Simulation summary

HfO2 (P4_2/nmc), at a pressure of 2.5 GPa by PET-OMat-S+D3(BJ) (machine-learned potential) → average κL at 300 K 5.132 W m-1 K-1, phonon thermal conductivity κph in the plane normal to c at 300 K 5.372 W m-1 K-1, κL along the c axis at 300 K 4.654 W m-1 K-1, average lattice thermal conductivity of the isotopically pure crystal at 300 K 5.138 W m-1 K-1; vs observed: HfO2 (monoclinic, P21/c) at ambient pressure: thermal conductivity 1.14 W/(m K); HfO2 (phase not stated) at ambient pressure: thermal conductivity 1.14 W/(m K) (298 to 698 K), thermal conductivity 1.7 W/(m K) (298 K, typical insulator ceramic, specific gravity 9.0)
hexagonal Li3P (P6_3/mmc) by DFT-HSE06 → calculated Eg 1.28 eV
ZrTiSe3S3 (Pm) by rVV10 → bulk modulus 41 GPa
Ba2CaScSb2 (P-4m2) by WC (remark: doubtful: it includes the strain energy of another functional's geometry) → E_form -0.79 eV per atom